Calculated properties

| Formula | Symmetry | Theory | Result |
|---|---|---|---|
| Ce3UO8 | R-3m | r2SCAN+U | U atomic magnetic moment μ(U) 0.88 μ_B |
| La₁₀Sb₃Sn₃ | P6̄2m, hexagonal | r2SCAN meta-GGA | Sn atomic magnetic moment μ(Sn) -0.07 μ_B; Sb atomic magnetic moment μ(Sb) -0.05 μ_B |
| Ca₁₂GaNi₆ | Im3̄, cubic | r2SCAN meta-GGA | Ni atomic magnetic moment μ(Ni) 0.26 μ_B; Ga atomic magnetic moment μ(Ga) 0.16 μ_B |
| C₆Cs₂FeLiN₆ | Fm3̄m, cubic | r2SCAN meta-GGA | Fe atomic magnetic moment μ(Fe) 0.87 μ_B |
| Ba₃MgS₆U | R3̄c, rhombohedral | r2SCAN+rVV10 | U atomic magnetic moment μ(U) 1.90 μ_B |
| Br₅CoFr₃ | I4/mcm, tetragonal | r2SCAN+U+rVV10 | Co atomic magnetic moment μ(Co) 2.59 μ_B |
| PdSc₃ | Cmcm, orthorhombic | r2SCAN meta-GGA | Pd atomic magnetic moment μ(Pd) 0.06 μ_B |
| CsNiO₂ | C2/m, monoclinic | r2SCAN+U | Ni atomic magnetic moment μ(Ni) 0.82 μ_B |
| CoMn₂N₈Sr₈ | C2/m, monoclinic | r2SCAN meta-GGA | Co atomic magnetic moment μ(Co) -1.63 μ_B; Mn atomic magnetic moment μ(Mn) 1.22 μ_B |
| CrCs₂S₆U₂ | C2/m, monoclinic | r2SCAN+rVV10 | Cr atomic magnetic moment μ(Cr) 3.35 μ_B; U atomic magnetic moment μ(U) 2.00 μ_B |
| Na₃NpTe₆Ti₂ | C2/m, monoclinic | r2SCAN+rVV10 | Np atomic magnetic moment μ(Np) 3.78 μ_B; Ti atomic magnetic moment μ(Ti) 0.99 μ_B |
| BaO₆Sr₂Tc | Pc, monoclinic | r2SCAN meta-GGA | Tc atomic magnetic moment μ(Tc) 0.53 μ_B |
| MnO₈Rh₂Te | P2/m, monoclinic | r2SCAN+U | Mn atomic magnetic moment μ(Mn) 3.34 μ_B; Rh atomic magnetic moment μ(Rh) -0.18 μ_B |
| N₃NiO₉ | Ima2, orthorhombic | r2SCAN+U | Ni atomic magnetic moment μ(Ni) 1.50 μ_B |
| Fe₆TiV₅ | Cmmm, orthorhombic | r2SCAN meta-GGA | Ti atomic magnetic moment μ(Ti) -0.76 μ_B |
| FeO₄Y | I4₁/amd, tetragonal | r2SCAN+U | Fe atomic magnetic moment μ(Fe) 2.40 μ_B; O atomic magnetic moment μ(O) 0.05 μ_B |
| MnFe2Rh9 | P4/mmm | r2SCAN meta-GGA | Mn atomic magnetic moment μ(Mn) -3.74 μ_B; Fe atomic magnetic moment μ(Fe) 3.36 μ_B |
| RhTa₂V | P4/mmm, tetragonal | r2SCAN meta-GGA | Ta atomic magnetic moment μ(Ta) -0.03 μ_B; V atomic magnetic moment μ(V) 0.34 μ_B |
| Fe₈HfMo₃ | P3m1, trigonal | r2SCAN meta-GGA | Hf atomic magnetic moment μ(Hf) -0.28 μ_B |
| Cr₂MnSe₆Tl₂ | C2/m, monoclinic | r2SCAN meta-GGA | Mn atomic magnetic moment μ(Mn) 3.50 μ_B; Cr atomic magnetic moment μ(Cr) 2.93 μ_B |
| C₁₂H₁₂Cl₂CuN₂O₁₀ | P1̄, triclinic | r2SCAN+rVV10 | Cu atomic magnetic moment μ(Cu) 0.69 μ_B |
| KMnVBr6 | C2/c | r2SCAN+U+rVV10 | Mn atomic magnetic moment μ(Mn) 4.55 μ_B; V atomic magnetic moment μ(V) 1.86 μ_B |
| La₅Ni₂Sn | I4/mcm, tetragonal | r2SCAN meta-GGA | Ni atomic magnetic moment μ(Ni) 0.07 μ_B |
| SiV₃Zr₂ | P6₃/mmc, hexagonal | r2SCAN meta-GGA | Zr atomic magnetic moment μ(Zr) -0.04 μ_B |
| Co₄Ni₈Rh | C2/m, monoclinic | r2SCAN meta-GGA | Rh atomic magnetic moment μ(Rh) 0.88 μ_B |
| CoSeS | Pmn21 | r2SCAN meta-GGA | Co atomic magnetic moment μ(Co) 1.09 μ_B; Se atomic magnetic moment μ(Se) -0.05 μ_B |
| La4CoAg | C2/c | r2SCAN meta-GGA | Co atomic magnetic moment μ(Co) 0.85 μ_B |
| Co₂I₈Pu | P1̄, triclinic | r2SCAN+U+rVV10 | Co atomic magnetic moment μ(Co) 2.53 μ_B; Pu atomic magnetic moment μ(Pu) 4.60 μ_B |
| AgO₈P₂Pt | P1̄, triclinic | r2SCAN meta-GGA | Ag atomic magnetic moment μ(Ag) 0.22 μ_B; Pt atomic magnetic moment μ(Pt) 0.13 μ_B |
| Ba₄GaSi₃ | Pmm2, orthorhombic | r2SCAN meta-GGA | Ga atomic magnetic moment μ(Ga) 0.05 μ_B |
| Cs₂F₆TlW | Fm3̄m, cubic | r2SCAN+U | W atomic magnetic moment μ(W) 1.50 μ_B; F atomic magnetic moment μ(F) 0.04 μ_B |
| CrF₆KTl₂ | Fm3̄m, cubic | r2SCAN+U | Cr atomic magnetic moment μ(Cr) 2.40 μ_B |